Compound & Symmetry & Theory & Result \\
\hline
O4SSr2W & No. 2 & r²SCAN & crystallographic density D_x 5.19 g/cm3; decomposition energy (negative if stable) 64 meV atom⁻¹; atomization energy per atom 5.95 eV per atom \\
disodium cyanamide & No. 12 & r²SCAN & crystallographic density D_x 2.24 g/cm3; decomposition energy (negative if stable) -161 meV atom⁻¹; atomization energy per atom 4.45 eV per atom \\
FeAgAl2 & P4/mmm & r²SCAN & crystallographic density D_x 6.52 g/cm3; decomposition energy (negative if stable) 38 meV atom⁻¹; atomization energy per atom 3.83 eV per atom; density of states at the Fermi level 0.29 per eV per atom \\
CNZr2 & No. 166 & r²SCAN & crystallographic density D_x 6.88 g/cm3; decomposition energy (negative if stable) 8 meV atom⁻¹; atomization energy per atom 7.47 eV per atom; density of states at the Fermi level 0.25 per eV per atom \\
potassium trithiostannate & No. 62 & r2SCAN+rVV10 & crystallographic density D_x 2.89 g/cm3; atomization energy per atom 3.50 eV per atom \\
Cu3ZrO4 & P-1 & r²SCAN & crystallographic density D_x 6.32 g/cm3; decomposition energy (negative if stable) 165 meV atom⁻¹; atomization energy per atom 5.22 eV per atom \\
PaCo2 & I41/amd & r²SCAN & crystallographic density D_x 11.93 g/cm3; decomposition energy (negative if stable) 217 meV atom⁻¹; atomization energy per atom 5.28 eV per atom; density of states at the Fermi level 0.69 per eV per atom \\
Pb6Se5 & No. 12 & r2SCAN+rVV10 & crystallographic density D_x 8.28 g/cm3; decomposition energy (negative if stable) 110 meV atom⁻¹; atomization energy per atom 3.42 eV per atom; density of states at the Fermi level 0.08 per eV per atom \\
tellurium disulfide & No. 164 & r2SCAN+rVV10 & crystallographic density D_x 4.32 g/cm3; decomposition energy (negative if stable) 85 meV atom⁻¹; atomization energy per atom 2.80 eV per atom \\
HfTc4C5 & P63/mmc & r²SCAN & crystallographic density D_x 10.15 g/cm3; decomposition energy (negative if stable) 245 meV atom⁻¹; atomization energy per atom 6.97 eV per atom; density of states at the Fermi level 0.39 per eV per atom \\
C4La2NiPt2Sc & No. 63 & r²SCAN & crystallographic density D_x 8.63 g/cm3; decomposition energy (negative if stable) 240 meV atom⁻¹; atomization energy per atom 6.26 eV per atom; density of states at the Fermi level 0.28 per eV per atom \\
AgScMoO5 & Pnma & r²SCAN & crystallographic density D_x 4.99 g/cm3; decomposition energy (negative if stable) 75 meV atom⁻¹; atomization energy per atom 5.60 eV per atom \\
Al5Au4MgSm & No. 119 & GGA-PBEsol & crystallographic density D_x 8.63 g/cm3; decomposition energy (negative if stable) 34 meV atom⁻¹; density of states at the Fermi level 0.35 per eV per atom \\
MoN12 & No. 148 & r²SCAN & crystallographic density D_x 1.89 g/cm3; atomization energy per atom 4.89 eV per atom \\
Ni3SiV2 & No. 194 & r²SCAN & crystallographic density D_x 7.26 g/cm3; atomization energy per atom 5.09 eV per atom; density of states at the Fermi level 0.459 per eV per atom \\
GaGeLi2 & No. 164 & GGA-PBEsol & crystallographic density D_x 3.98 g/cm3; decomposition energy (negative if stable) 23 meV atom⁻¹; density of states at the Fermi level 0.16 per eV per atom \\